wurtzite-type GaN with lithium substituted on 8.33% and titanium on 16.7% of the cation sites, stress-free, one quasi-random Ga36Ti8Li4N48 cell, single domain
functional: DFT-HSE06
remark: not checked against measurements
piezoelectric coefficient e33: 0.98 C m⁻²
piezoelectric coefficient e31: -0.30 C m⁻²
piezoelectric coefficient e15: -0.18 C m⁻²
effective piezoelectric stress coefficient e31,f of a clamped film: -0.63 C m⁻²

aqueous [Pt(CH2N5)2(H2O)2], square planar, singlet, ligand bound by 2 ring N; ligand, in any protonation state: 5-aminotetrazolate
functional: B3LYP-D4/C-PCM with no outer waters
d(O–H) of the most positively charged hydrogen: 0.974 Å
vibrational zero-point energy: 419.6 kJ mol⁻¹
coordination number of the Pt center: 4

indium gallium zinc oxide (R3m), B interstitial (B_i), ordered model, charge +3, no free-carrier scattering, 1e20 defects/cm³
functional: r2SCAN + T-matrix and Boltzmann transport
remark: this method missed its lab check on dopants that give free carriers; the defect's scattering is probably a little low; the real, disordered material conducts heat much less well
mean defect scattering rate of 0.5 THz phonons: 0.21 ns⁻¹
mean defect scattering rate of 1 THz phonons: 4.8 ns⁻¹
mean defect scattering rate of 1.5 THz phonons: 53 ns⁻¹
mean defect scattering rate of 2 THz phonons: 190 ns⁻¹
mean defect scattering rate of 3 THz phonons: 120 ns⁻¹
mean defect scattering rate of 4 THz phonons: 140 ns⁻¹

N in-diffusion at the ferromagnetic Ni(111) surface, 2.1 N atoms/nm², from its most stable site on the surface to that up to 2.15 Å deep
functional: RPBE on rescaled rev-vdW-DF2 geometries
remark: the same calculation in rev-vdW-DF2 missed its lab check
overall ΔE‡ (no ZPE correction): 1.23 eV

the reaction Ta(CH3O)4(NH2)* → Ta(CH3O)4* + NH2* on N-terminated ε-TaN(10-11)
functional: r2SCAN+rVV10//rev-vdW-DF2
remark: the same calculation in rev-vdW-DF2 missed its lab check; a bond is so stretched that an adsorbate may be little more than its pieces
forward activation barrier from the adsorbed reactant: 0.70 eV

reaction SiH3Cl* → SiH3* + Cl* on Si-terminated MnP-type RhSi(011) (axes b < a < c) precovered with 8.8 Cl per nm², 1.58 nm² cell
functional: r2SCAN+rVV10//rev-vdW-DF2
remark: the same calculation in rev-vdW-DF2 missed its lab check on clean surfaces' barriers; it binds differently on the clean surface; the clean surface's value is doubtful
transition-state destabilization relative to the clean surface, both energies referenced to the gas (positive = less stable): 2.03 eV

H2O* + O* → 2 OH* on the Al-terminated Ni2Al3(10-11) surface
functional: rev-vdW-DF2
remark: not checked against measurements
energy of reaction with all species adsorbed separately: -0.76 eV

2H-MoTe2 (P63/mmc) with Re on 12.5% of the Mo sites (1.6×10²¹ cm⁻³), bulk layered crystal, periodic array of neutral dopants, at the undoped r2SCAN+rVV10 lattice, site symmetry mm2, no spin-orbit coupling
functional: HSE06 on r2SCAN+rVV10 geometries
remark: not checked against measurements; another form is close in energy, and other methods may prefer it; the conduction band edge is ill-defined
doping-induced shift of the lowest sublevel of the split E_c (minority spin, ↓): -0.125 eV
spectral weight, lowest split CBM level (minority spin): 41 %
shift of the second-lowest minority-spin CBM-derived level upon doping: 0.025 eV
spectral weight of the 2nd-lowest sublevel of the split CB edge for minority spin: 47 %

C at the [1-10] Σ11 (332) symmetric tilt grain boundary in bcc W, one solute atom per 0.94 nm²
functional: DFT-r2SCAN
remark: only its sign was checked against measurements
Rice-Wang change in cleavage work per impurity atom (negative when embrittling), impurity at its minimum-energy site on either cleaved surface: 0.69 eV
change in work of separation per area, solute in the most favourable surface site on either side of the fracture: 0.12 J m-2

anatase-type TiO2 with Ti-site co-doping by 1 La and 1 V per 16 formula units, lowest arrangement found, stress-free, space group P1, the ideal anatase cell's axes a ≤ b
functional: DFT-PBEsol
remark: not checked against measurements; includes local shifts around the defects
mean polar displacement Δ_Ti along a: 0.004 Å
b component of the average Ti polar displacement: 0.004 Å
average Ti polar off-centering along c: 0.049 Å

originally adsorbate-free Ge(100) with buckled dimer rows in p(2×2) order, with 4.7 I nm⁻² added by adsorption, removal of one surface atom as GeI(g), 1.28 nm² cell
functional: RPBE//r2SCAN+rVV10
remark: not checked against measurements; an upper bound
energy cost of removal at the easiest site found, with any ligands abstracted from the surface: 2.91 eV

Si nitride Si-N scission by HF (Si(NH2)3-NH2 cluster, aqueous phase), 4 further explicit waters, etchant at 1 mol/L, associative path
functional: DLPNO-CCSD(T)/CBS//B3LYP-D4 plus ωB97M-V/SMD solvation
remark: this method missed its lab check
ΔG(separated reactants → reactant complex) at 25 °C: 3.4 kJ mol⁻¹
ΔG‡(TS1) vs. separated reactants (Si–F formation, 25 °C): 18.2 kJ mol⁻¹
Gibbs energy of the addition intermediate at 25 °C measured from the isolated reactants: -46.8 kJ mol⁻¹
Gibbs energy at 25 °C of the second transition state, where the silicon–nitrogen bond breaks, referenced to infinitely separated reactants: -28.3 kJ mol⁻¹
ΔG(separated reactants → product complex) at 25 °C: -97.1 kJ mol⁻¹

a shorted capacitor of polar (Pca21) HfO2 (001) between W(110) electrodes, 10 cation planes thick, bcc W strained to fit the film, abrupt single-domain model, polarization counted from cubic fluorite, planes counted from the interface that the polarization points away from
functional: r2SCAN+rVV10
remark: not checked against measurements
layer-projected DOS at the Fermi energy, cation layer 1: 0.11 per eV per cation
layer-projected DOS at the Fermi energy, cation layer 2: 0.0057 per eV per cation
layer-projected DOS at the Fermi energy, cation layer 3: 0.00027 per eV per cation
layer-projected DOS at the Fermi energy, cation layer 4: 1.7e-05 per eV per cation
layer-projected DOS at the Fermi energy, cation layer 5: 1.4e-06 per eV per cation
layer-projected DOS at the Fermi energy, cation layer 6: 3.8e-06 per eV per cation

a-In-Ga-O (cation ratio In:Ga = 2:1), In atom (bonded to 6 O; 3.79 Å from the defect) at an O vacancy holding two H (charge 0; as two H on metals; the missing O was bonded to 1 In and 2 Ga; nearest metals Ga at 1.9 Å, Ga at 2.0 Å, In at 2.5 Å, In at 3.1 Å and In at 3.3 Å)
functional: DFT-r2SCAN
remark: not checked against measurements; a learned potential made the glass; with the core hole its sign may differ
In 1s XPS binding energy shift (initial-state approximation) referenced to the mean of all In sites in the defect-free film: 0.06 eV
defect-induced initial-state shift in the In 1s binding energy of the same atom: -0.03 eV

α-cristobalite SiO2(101) slab bearing 4.9 single silanols (≡Si-OH) per square nanometer of surface, band of the bend of OH bonded to Si (mixed with the Si-O stretch of OH bonded to Si; motion of the slab's own bonds; 3 modes per cell) at the reacting site before the step O-H* + Hf(OiPr)4 → O-Hf(OiPr)3* + iPrOH, 1.6 nm² cell
functional: r2SCAN+rVV10
relative contribution of the named vibration to the band: 60 %

bare amorphous Al2O3, Cl atom (in Cl3Zr; bonded to Zr, and to Al of the surface) of reacted ZrCl4 (split into Cl3Zr (on Al and O) and Cl (on Al)), coverage 0.90 per nm²
functional: HSE06 ΔSCF on r2SCAN+rVV10 geometries
remark: its lab check passed, but had no case like this; one small patch, and a learned potential made the glass; other products may be lower
Cl 2p3/2 binding energy (referenced to the vacuum level of the adsorbate-free surface, calibrated to one measured line): 206.11 eV

aluminum nitride, Ca–S defect pair (Ca_Al–S_N), in its lowest form at each charge
functional: DFT-r2SCAN
remark: not checked against measurements
(0/+) CTL above the VBM: 0.37 eV
pressure dependence of the (+1/0) level above E_V, d(E_T − E_V)/dP: 2 meV/GPa
pressure coefficient of the energy separation from the (+1/0) level up to the CBM: 40 meV/GPa

Co on Si's site near the interface of pseudomorphic Si0.75Ge0.25 on Si(001), 2.1 Å into the Si0.75Ge0.25 from interface 1, at a site bonded to 4 Si
functional: TASK
remark: one site in one model
disproportionation energy U_eff for 2 D^q → D^(q+1) + D^(q−1), q = -1: 0.43 eV

a-HfO2 with F coverage of 6.7 nm⁻², surface Hf atom (bonded to 3 O and 3 F, and to F of the adsorbate; 2.7 Å below the adsorbate-free surface's top heavy atom) beside intact adsorbed XeF2, coverage 0.84 per nm²
functional: r2SCAN on r2SCAN+rVV10 geometries
remark: one small patch, and a learned potential made the glass; the surface is metastable, as it has a lower form; at best metastable, as a reacted form is lower
atoms-in-molecules (AIM) charge on Hf in the ground state: 2.71 e
q_Bader(Hf) with the core hole (hole charge included): 2.89 e

reaction AlH(N(CH3)2)* → Al(N(CH3)2)* + H* on Al-terminated D023-ZrAl3(110)
functional: optB88-vdW//rev-vdW-DF2
remark: this method puts whole depositions too far uphill
energy of reaction with all species adsorbed separately: 0.37 eV

monoclinic zirconia (P2_1/c), Zn atom occupying a Zr lattice site (Zn_Zr), charge -1, spin 1/2, about C1 symmetry, nucleus: Zr with 7 O at 2.08 to 2.20 Å, 2.08 Å from the atom with the most spin
functional: DFT-HSE06
remark: this charge is never the stable one; the isotropic part lacks core polarization
⁹¹Zr anisotropic hyperfine coupling constant b (A∥ = a + 2b): -0.45 MHz

CoSi2(111) with Si–Co–Si trilayer termination and 24.6 O atoms nm⁻² adsorbed on the initially clean surface, reaction 1/2 O2(g) → O(surface), 1.10 nm² cell
functional: r2SCAN+rVV10
remark: not checked against measurements; a rebuilt layer, which a real surface needn't reach; the slab may be too thin
mean reaction energy between zero coverage and this coverage: -4.19 eV
mean ΔE_rxn from 16.4 nm⁻² up to this coverage: -4.06 eV

C diffusion along the coincidence interface of Rh(111) with TiN(001), matched at 16:11 surface cells, rotated by 4.3°, TiN strained by 2.4% and -0.8%
functional: RPBE
remark: the same calculation in r2SCAN missed its lab check; an idealized interface
C interstitial migration barrier along [-101]: 1.24 eV
C interstitial migration barrier along [1-21]: 1.24 eV

initially unpassivated InP(110) with oxygen adsorbed to an areal density of 24.5 atoms/nm², 1.47 nm² cell
functional: rev-vdW-DF2//r2SCAN+rVV10
remark: a rebuilt layer, which a real surface needn't reach; r2SCAN+rVV10 missed its lab check on level shifts
vacuum-level shift ΔE_vac from the unmodified surface, with the slab-interior potential as reference: 1.70 eV